- neutral complex [Sb(H3SiO4)2(OH)(H2O)] in water, seesaw, singlet, ligand bound by 2 O, protonated at O ×6; ligand, in any protonation state: silicate: B3LYP-D4/C-PCM with 12 explicit outer waters mean Sb–O_ligand bond distance 2.018 Å, average Sb–OH bond length 2.041 Å, mean Sb–O(water) bond distance 2.700 Å, total number of HBs donated to the outer solvating waters 6, H-bond count with outer waters (solute as acceptor) 5